Simulation summary

Sc4BBr3Cl2 (P-1), I_Br (site 1 of 2), 1/9 substitution by r2SCAN+SOC (remark: doubtful: it includes the strain energy of another functional's geometry) -> substitution energy 0.89 eV